[HSE06 on r2SCAN geometries] 4H-SiC (P63mc) with Se on 2.78% of the Si sites (1.3×10²¹ cm⁻³), periodic array of neutral dopants, site beside 4 C (quasi-cubic), at the undoped r2SCAN lattice, site symmetry 3m, no spin-orbit coupling (remark: not checked against measurements): theoretical band gap of the undoped host = 3.137 eV